Simulation summary

We ran transition-state theory on PBEsol with r²SCAN+rVV10's prefactor on a single Nb adatom at an A step (with a square microfacet) of Al(111) (remark: the same calculation in r2SCAN+rVV10 missed its lab check on barriers; the adatom is metastable, as it's lower once it enters or rearranges the surface; functionals disagree on its spin) and found that its per-path rate constant for hopping along the foot of the step at 25 °C is 560000 s⁻¹, its per-path rate constant for hopping along the foot of the step at 100 °C is 1.3e+07 s⁻¹, its per-path rate constant for hopping along the foot of the step at 250 °C is 4.6e+08 s⁻¹ and its per-path rate constant for hopping along the foot of the step at 400 °C is 3.3e+09 s⁻¹.
When an isolated Mo adatom at the A-type step (square microfacet) of Pd(111) is calculated with transition-state theory on PBEsol (remark: the same calculation in r2SCAN+rVV10 missed its lab check on barriers; the adatom is metastable, as it's lower once it enters or rearranges the surface; functionals disagree on its spin), the per-path rate constant for hopping along the foot of the step at 25 °C is 0.0053 s⁻¹, the per-path rate constant for hopping along the foot of the step at 100 °C is 5.2 s⁻¹, the per-path rate constant for hopping along the foot of the step at 250 °C is 14000 s⁻¹ and the per-path rate constant for hopping along the foot of the step at 400 °C is 1.1e+06 s⁻¹.
We ran transition-state theory on r²SCAN+rVV10 on an isolated Ir adatom at the A-type step (square microfacet) of Au(111) (remark: this method missed its lab check on barriers; the adatom is metastable, as it's lower once it enters or rearranges the surface) and found that its per-path rate constant for hopping along the foot of the step at 25 °C is 0.0098 s⁻¹, its per-path rate constant for hopping along the foot of the step at 100 °C is 8.0 s⁻¹, its per-path rate constant for hopping along the foot of the step at 250 °C is 17000 s⁻¹ and its per-path rate constant for hopping along the foot of the step at 400 °C is 1.2e+06 s⁻¹.
We ran transition-state theory on r²SCAN+rVV10 on a single Fe adatom at a close-packed step of Pt(100) (remark: this method missed its lab check on barriers) and found that its per-path rate constant for hopping along the foot of the step at 25 °C is 0.10 s⁻¹, its per-path rate constant for hopping along the foot of the step at 100 °C is 60 s⁻¹, its per-path rate constant for hopping along the foot of the step at 250 °C is 84000 s⁻¹ and its per-path rate constant for hopping along the foot of the step at 400 °C is 4.7e+06 s⁻¹.
When a single Ta adatom at a B step (with a triangular microfacet) of Os(0001) is calculated with transition-state theory on RPBE with r²SCAN+rVV10's prefactor (remark: the same calculation in r2SCAN+rVV10 missed its lab check on barriers), the per-path rate constant for hopping along the foot of the step at 25 °C is 0.0064 s⁻¹, the per-path rate constant for hopping along the foot of the step at 100 °C is 5.2 s⁻¹, the per-path rate constant for hopping along the foot of the step at 250 °C is 11000 s⁻¹ and the per-path rate constant for hopping along the foot of the step at 400 °C is 740000 s⁻¹.
When a single Mg adatom at a close-packed step of Ag(100) is calculated with transition-state theory on PBEsol with r²SCAN+rVV10's prefactor (remark: the same calculation in r2SCAN+rVV10 missed its lab check on barriers), the per-path rate constant for hopping along the foot of the step at 25 °C is 9e+07 s⁻¹, the per-path rate constant for hopping along the foot of the step at 100 °C is 7.8e+08 s⁻¹, the per-path rate constant for hopping along the foot of the step at 250 °C is 9.1e+09 s⁻¹ and the per-path rate constant for hopping along the foot of the step at 400 °C is 3.5e+10 s⁻¹.
We ran transition-state theory on r²SCAN+rVV10 with PBEsol's prefactor on a single Mg atom adsorbed at the B step edge (triangular microfacet) of Hf(0001) (remark: this method missed its lab check on barriers; the slab's magnetism may be an artefact) and found that its per-path rate constant for hopping along the foot of the step at 25 °C is 1.4e+07 s⁻¹, its per-path rate constant for hopping along the foot of the step at 100 °C is 1.6e+08 s⁻¹, its per-path rate constant for hopping along the foot of the step at 250 °C is 2.7e+09 s⁻¹ and its per-path rate constant for hopping along the foot of the step at 400 °C is 1.3e+10 s⁻¹.
We ran transition-state theory on RPBE with r²SCAN+rVV10's prefactor on a single Mn adatom at a B step (with a triangular microfacet) of Mg(0001) (remark: the same calculation in r2SCAN+rVV10 missed its lab check on barriers) and found that its per-path rate constant for hopping along the foot of the step at 25 °C is 2e+09 s⁻¹, its per-path rate constant for hopping along the foot of the step at 100 °C is 7.8e+09 s⁻¹, its per-path rate constant for hopping along the foot of the step at 250 °C is 3.8e+10 s⁻¹ and its per-path rate constant for hopping along the foot of the step at 400 °C is 9.1e+10 s⁻¹.
We ran transition-state theory on PBEsol on a single Au adatom at a B step (with a triangular microfacet) of Ru(0001) (remark: the same calculation in r2SCAN+rVV10 missed its lab check on barriers) and found that its per-path rate constant for hopping along the foot of the step at 25 °C is 1100 s⁻¹, its per-path rate constant for hopping along the foot of the step at 100 °C is 72000 s⁻¹, its per-path rate constant for hopping along the foot of the step at 250 °C is 8.7e+06 s⁻¹ and its per-path rate constant for hopping along the foot of the step at 400 °C is 1.2e+08 s⁻¹.
We ran transition-state theory on RPBE with PBEsol's prefactor on a single Bi atom adsorbed at the B step edge (triangular microfacet) of Ti(0001) (remark: the same calculation in r2SCAN+rVV10 missed its lab check on barriers) and found that its per-path rate constant for hopping along the foot of the step at 25 °C is 5.3e+09 s⁻¹, its per-path rate constant for hopping along the foot of the step at 100 °C is 1.6e+10 s⁻¹ and its per-path rate constant for hopping along the foot of the step at 250 °C is 5.9e+10 s⁻¹.
We ran transition-state theory on PBEsol on a single Mn adatom at a close-packed step of Ta(110) (remark: the same calculation in r2SCAN+rVV10 missed its lab check on barriers; functionals disagree on its spin) and found that its per-path rate constant for hopping along the foot of the step at 25 °C is 130000 s⁻¹, its per-path rate constant for hopping along the foot of the step at 100 °C is 3.9e+06 s⁻¹, its per-path rate constant for hopping along the foot of the step at 250 °C is 2e+08 s⁻¹ and its per-path rate constant for hopping along the foot of the step at 400 °C is 1.8e+09 s⁻¹.
We ran transition-state theory on PBEsol on a single Au adatom at a close-packed step of V(110) (remark: the same calculation in r2SCAN+rVV10 missed its lab check on barriers) and found that its per-path rate constant for hopping along the foot of the step at 25 °C is 5.6e+06 s⁻¹, its per-path rate constant for hopping along the foot of the step at 100 °C is 6.8e+07 s⁻¹, its per-path rate constant for hopping along the foot of the step at 250 °C is 1.2e+09 s⁻¹ and its per-path rate constant for hopping along the foot of the step at 400 °C is 5.8e+09 s⁻¹.